First-principles data

rev-vdW-DF2 predicts that the band of the bend of SiH bonded to three Si (8 modes per cell) at the reacting site after the step Si-H* + MoO2Cl2 → Si-MoO2Cl* + HCl on H-terminated Si(110) (one H per surface Si atom) (1.3 nm² supercell) (remark: the product may have lower forms) has a mean harmonic wavenumber weighted by IR intensity of 607 cm^-1.

rev-vdW-DF2 predicts that the band of the rock of CH2 bonded to C and N (mixed with the rock of CH3 bonded to C; the lower in wavenumber of 2 such; 2 modes per cell) at the reacting site after the step Ge-H* + Hf(NEtMe)4 → Ge-Hf(NEtMe)3* + HNEtMe on Ge(100)-(2×1), with one H on each dimer atom (1.3 nm² cell) (remark: the product may have lower forms) has a mean harmonic wavenumber weighted by IR intensity of 780 cm^-1.

r2SCAN+rVV10 gives the band of the skeletal bend at Mo bonded to three N and O (mixed with the skeletal bend at C bonded to three C and N; the lower in wavenumber of 2 such; 2 modes per cell) at the reacting site after the step O-H* + Mo(NtBu)2(NMe2)2 → O-Mo(NtBu)2(NMe2)* + HNMe2 on Q³ α-cristobalite SiO2(101) surface (4.9 SiOH nm⁻²) (1.6 nm² supercell) (remark: such values missed their lab check in r2SCAN+rVV10; the product may have lower forms; less sure, as it couples to atoms that were held) a mean harmonic wavenumber weighted by IR intensity of 527 cm^-1 and a harmonic wavenumber ν̃ of the deuterated analogue (D instead of H) of 489 cm^-1.

r2SCAN+rVV10 gives the band of the bend of OH bonded to Si (3 modes per cell) at the reacting site before the step O-H* + SiMe3(NMe2) → O-SiMe3* + HNMe2 on 4H-SiC(0001), with one OH on each top Si atom (1.0 nm² cell) (remark: an idealized termination) a mean harmonic wavenumber weighted by IR intensity of 1020 cm^-1 and a harmonic wavenumber ν̃ of the deuterated analogue (D instead of H) of 759 cm^-1.

GGA-PBEsol gives the band of the bend of OH bonded to Hf (3 modes per cell) on hydroxylated monoclinic HfO2(-111) with terminal and bridging OH densities of 2.3 and 2.3 nm⁻² respectively (1.3 nm² supercell) (remark: such values missed their lab check in r2SCAN+rVV10) a mean harmonic wavenumber weighted by IR intensity of 688 cm^-1.

RPBE at r2SCAN's lattice predicts that C on Si's site next to interstitial H in β-Si3N4 (space group P63/m) (charge -3, C1 symmetry, local vibrational mode: the 3rd highest of 3 found about its light atoms, a bend or wag of H across its bond to C) (remark: further local modes may be missing) has a ν_harm of 1230 cm^-1.

ωB97X-D3(BJ) predicts that gaseous POI2 (name: diiodooxophosphorus) has a mode 1 harmonic frequency (6 modes sorted low to high) of 83 cm^-1, a mode 2 harmonic frequency (6 modes sorted low to high) of 205 cm^-1, a mode 3 harmonic frequency (6 modes sorted low to high) of 234 cm^-1, a mode 4 harmonic frequency (6 modes sorted low to high) of 330 cm^-1, a mode 5 harmonic frequency (6 modes sorted low to high) of 424 cm^-1 and a mode 6 harmonic frequency (6 modes sorted low to high) of 1261 cm^-1.

ωB97X-D3(BJ) predicts that gaseous BCl2I (name: dichloroiodoborane) has a mode 1 harmonic frequency (6 modes sorted low to high) of 183 cm^-1, a mode 2 harmonic frequency (6 modes sorted low to high) of 203 cm^-1, a mode 3 harmonic frequency (6 modes sorted low to high) of 389 cm^-1, a mode 4 harmonic frequency (6 modes sorted low to high) of 410 cm^-1, a mode 5 harmonic frequency (6 modes sorted low to high) of 871 cm^-1 and a mode 6 harmonic frequency (6 modes sorted low to high) of 982 cm^-1.

r²SCAN gives Na on Zn's site next to interstitial H in zinc-blende ZnS (space group F-43m) (charge 0, C3v symmetry, local vibrational mode: the 3rd highest of 8, 2-fold degenerate) a ν_harm of 381 cm^-1 and a harmonic wavenumber for a supercell of 64 lattice sites with single-k-point sampling of 388 cm^-1.

ωB97X-D3(BJ) gives gaseous H2CS⁻ (doublet, anion of: thioformaldehyde) a mode 1 harmonic frequency (6 modes sorted low to high) of 318 cm^-1, a mode 2 harmonic frequency (6 modes sorted low to high) of 898 cm^-1, a mode 3 harmonic frequency (6 modes sorted low to high) of 946 cm^-1, a mode 4 harmonic frequency (6 modes sorted low to high) of 1436 cm^-1, a mode 5 harmonic frequency (6 modes sorted low to high) of 3085 cm^-1 and a mode 6 harmonic frequency (6 modes sorted low to high) of 3158 cm^-1.

RPBE at r2SCAN's lattice predicts that a N interstitial (N_i) in β-gallia (space group C2/m, no. 12) (charge +2, C1 symmetry, local vibrational mode: the 2nd highest of 2) (remark: its lab check passed, but had no case like this) has a ν_harm of 852 cm^-1.

RPBE at r2SCAN's lattice gives a complex of Hf replacing Al and a H interstitial (Hf_Al–H_i) in alpha-aluminium oxide (charge -1, C1 but nearly C3 symmetry, local vibrational mode: the 2nd highest of 3) a ν_harm of 1162 cm^-1.

ωB97X-D3(BJ) predicts that gaseous RhO2⁻ (singlet, anion of: rhodium dioxide) has a mode 1 harmonic frequency (3 modes sorted low to high) of 180 cm^-1, a mode 2 harmonic frequency (3 modes sorted low to high) of 928 cm^-1 and a mode 3 harmonic frequency (3 modes sorted low to high) of 970 cm^-1.

ωB97X-D3(BJ) predicts that gaseous GeF3⁻ (singlet, anion of: trifluorogermyl radical) has a mode 1 harmonic frequency (6 modes sorted low to high) of 213 cm^-1, a mode 2 harmonic frequency (6 modes sorted low to high) of 216 cm^-1, a mode 3 harmonic frequency (6 modes sorted low to high) of 283 cm^-1, a mode 4 harmonic frequency (6 modes sorted low to high) of 539 cm^-1, a mode 5 harmonic frequency (6 modes sorted low to high) of 540 cm^-1 and a mode 6 harmonic frequency (6 modes sorted low to high) of 588 cm^-1.

ωB97X-D3(BJ) gives gaseous NH2Cl⁺ (doublet, cation of: chloroamine) a mode 1 harmonic frequency (6 modes sorted low to high) of 598 cm^-1, a mode 2 harmonic frequency (6 modes sorted low to high) of 1011 cm^-1, a mode 3 harmonic frequency (6 modes sorted low to high) of 1102 cm^-1, a mode 4 harmonic frequency (6 modes sorted low to high) of 1599 cm^-1, a mode 5 harmonic frequency (6 modes sorted low to high) of 3438 cm^-1 and a mode 6 harmonic frequency (6 modes sorted low to high) of 3575 cm^-1.

ωB97X-D3(BJ) gives gaseous AsOBr⁺ (doublet, cation of: bromooxoarsenic) a mode 1 harmonic frequency (3 modes sorted low to high) of 125 cm^-1, a mode 2 harmonic frequency (3 modes sorted low to high) of 333 cm^-1 and a mode 3 harmonic frequency (3 modes sorted low to high) of 766 cm^-1.